First-principles data

According to ωB97X-D3(BJ), the transition state of the gas-phase protolysis MoO2Br2 + CH3C(O)OH → MoO2(CH3C(O)O)Br + HBr (singlet path) has a length of the developing hydrogen–bromine bond of 1.47 Å and a MBO of the forming H–Br bond of 0.83.
At the ωB97X-D3(BJ) level, the transition state of the gas-phase protolysis WBr4I + HI → WBr3I2 + HBr (doublet path) shows a length of the developing hydrogen–bromine bond of 1.74 Å and a MBO of the forming H–Br bond of 0.40.